Calculated properties

LaRuAsO(1 0 0) (P4/nmm), 8.2 Å thick layer by HSE06 hybrid DFT => computed energy band gap 0.0 eV